DFT results

With r2SCAN+rVV10, we obtain for a rock-salt TbN (100)/orthorhombic GeS (100) junction, coincidence cell 2 a work of separation per unit area of 0.915 J m⁻², a d_min (film–substrate) of 2.05 Å and a dipole-induced potential shift at the interface of -1.72 eV. With HSE06+SOC, we obtain for the In0.25Ga0.75P0.6875Sb0.3125/GaSb0.375As0.625 heterojunction, coherently strained to (001)-oriented GaSb0.375As0.625 a conduction band offset Ec(second layer) − Ec(first layer) of -0.196 eV, a valence band offset Ev(first layer) − Ev(second layer) of -0.160 eV, a calculated Eg(first layer) of 1.12 eV and a calculated Eg(second layer) of 0.766 eV. With r2SCAN+rVV10 with HSE06 band edges, we obtain for a film of rhombohedral LaAlO₃ (0001) on orthorhombic Si₂N₂O (110) a valence band offset Ev(film) − Ev(substrate) of -1.93 eV and a conduction band offset Ec(film) − Ec(substrate) of -3.34 eV. Calculations on a cubic InP (111)B/hexagonal SrIn₂P₂ (0001) junction, coincidence cell 2 with r2SCAN+rVV10 yield a work of separation per unit area of 1.83 J m⁻², a d_min (film–substrate) of 2.49 Å and a dipole-induced potential shift at the interface of 1.24 eV. With r2SCAN+rVV10, we obtain for a rhombohedral Sr₃P₂O₈ (0001)/tetragonal InGaSb₂ (100) [zincblende (110)] junction a work of separation per unit area of 0.240 J m⁻², a d_min (film–substrate) of 3.33 Å and a dipole-induced potential shift at the interface of -0.357 eV. Calculations on the Al₀.₅In₀.₅P/AlAs heterojunction, coherently strained to (001)-oriented GaAs with HSE06+SOC yield a conduction band offset Ec(second layer) − Ec(first layer) of -0.0114 eV, a valence band offset Ev(first layer) − Ev(second layer) of -0.217 eV, a calculated Eg(first layer) of 2.20 eV and a calculated Eg(second layer) of 1.97 eV. Calculations on a film of tetragonal CdSnP₂ (110) on orthorhombic Rb₂S₅ (001) with r2SCAN+rVV10 with HSE06 band edges yield a valence band offset Ev(film) − Ev(substrate) of 1.04 eV and a conduction band offset Ec(film) − Ec(substrate) of -0.517 eV. With r2SCAN+rVV10 with HSE06 band edges, we obtain for C2/m Ga2O3(100) on I-42d CdSnP2(100) a valence band offset Ev(film) − Ev(substrate) of -2.07 eV and a conduction band offset Ec(film) − Ec(substrate) of 0.898 eV.